Computed values

Within HSE06, a neutral Zn vacancy (next to 4 S) in CdZn₃S₂Se₂ (#160) (32-atom supercell) (remark: doubtful: the run may have ended in a false, metastable or unconverged electronic or spin state) is found to have a calculated widest gap near the Fermi level of 2.383 eV and a calculated gap between filled and empty levels of 0.000 eV.
Within PBEsol+SOC, the (0 0 1) surface of MoCo₈ (#139) (3.5 Å thick film) (remark: doubtful) is found to have a work function of 4.73 eV.
The (100) surface of FeSbSe (P21/c) (11.3 Å film) was studied in HSE06, where its calculated band gap equals 0.94 eV.
Within r2SCAN, a neutral Cd vacancy (site 3 of 3) in Cd3B2O6 (P-1) (44-atom cell) is found to have a calculated widest gap near the Fermi level of 2.272 eV and a calculated gap between filled and empty levels of 0.000 eV.
The (11-20) surface of Al3BN2P2 (P3m1) (4.9 Å film) was studied in r2SCAN+D3(BJ)-ATM, where its calculated smallest direct gap equals 1.813 eV.
Within r2SCAN+SOC, the (100) surface of Y3GeC (Cmcm) (3.7 Å film) (remark: doubtful: the cells may differ in a second way, such as a distortion that only some of them made, so their differences needn't come from the stated change) is found to have a work function of 2.66 eV.
As₂S₂Se (#14) was studied in r2SCAN+D3(BJ) (remark: doubtful), where its hole mass (harmonic mean over directions) equals 0.706 m_e.
Sn-site In (site 1 of 2) in TiPt₁₂Sn₃ (#123) (1/6 substitution) was studied in PET-OMat-S (machine-learned potential), where its substitution energy equals -0.20 eV.
Within HSE06, a neutral Co-on-Al antisite in CoAl₂TeO₈ (#65) (24-atom supercell) is found to have a calculated widest gap near the Fermi level of 1.698 eV, a calculated gap between filled and empty levels of 1.698 eV, a net spin moment of the cell of 4 μB and a largest spin moment on one atom of 1.807 μB.
Within PBEsol+U, the (1 0 0) surface of BaNd₂CoO₅ (#71) (3.7 Å thick film) (remark: doubtful: it includes the strain energy of another functional's geometry) is found to have a surface energy of 0.95 J/m2.
Within PET-MAD-S 1.6 (machine-learned potential), LiAlS₂ (#122) is found to have an elastic constant C44 of 35.75 GPa, a Poisson's ratio (Hill average) of 0.288, a longitudinal speed of sound in a polycrystal of 6.190 km/s, a transverse speed of sound in a polycrystal of 3.378 km/s and an elastic Debye temperature of 414.1 K.
Within AM05, Rh₃Pt₄Pd (#12) is found to have a density of states within about 0.4 eV of the Fermi level of 1.627 states/eV per atom.
Within PBEsol, Cu₂InAlTe₄ (#82) is found to have an elastic Debye temperature of 219.1 K.
Within PBEsol, a neutral Zn vacancy (site 3 of 3) in La₂Zn₄SnGe₃ (#115) (30-atom supercell, elemental reference states) is found to have a formation energy of -0.55 eV.
Within HSE06, In-site vanadium in delafossite AgInO₂ (#166) (1/7 substitution) (remark: doubtful: it includes the strain energy of another functional's geometry) is found to have a substitution energy of -2.64 eV.
Within HSEsol, Ni7B3 (P63mc) is found to have a density of states within about 0.4 eV of the Fermi level of 0.329 states/eV per atom.
A two-dimensional (2D) nanosheet of WSnS₂Se₂ (#8) (layer number N = 1) was studied in HSE06 (remark: doubtful: it includes the strain energy of another functional's geometry), where its formation energy equals -0.22 eV/atom.
Within HSE06, a neutral P vacancy in Pa3P4 (I-43d) (28-atom cell, Pa-rich) (remark: doubtful: it includes the strain energy of another functional's geometry) is found to have a formation energy of 0.85 eV.
Within optB88-vdW, the (0 1 0) surface of Al₂AsSb (#26) (7.2 Å thick film) is found to have a surface energy of 0.66 J/m2.
Within HSE06, W₂NiCuAl₄ (#47) is found to have a calculated band gap of 0.00 eV.
Within r2SCAN, the (101̄0) surface of Ti₂C (#164) (10.5 Å thick film) is found to have a work function of 2.65 eV.
Within PBEsol, Bi substituting for As (site 4 of 4) in Zr7As4 (P-1) (1 in 16) is found to have a substitution energy of 2.17 eV.
The (001) surface of Ca2BiF (P21/c) (6.9 Å film) was studied in r2SCAN, where its calculated smallest direct gap equals 1.321 eV.
CdZn3S3Te (Cm) was studied in r2SCAN (remark: doubtful), where its hole mass (harmonic mean over directions) equals 0.465 m_e.